DFT results

TASK predicts that near-interface Ta_Hf in an a-HfO2/a-SiO2 stack (0.1 Å into the amorphous HfO2 from interface 2, at a site bonded to 7 O) (remark: one site in one model; the glass itself may hold the carrier; includes a wider rearrangement of the stack; not converged with the cell's size; the same calculation in HSE06 missed its lab check) has an ε(-3/-4) − E_VBM, a-HfO2 of 5.07 eV.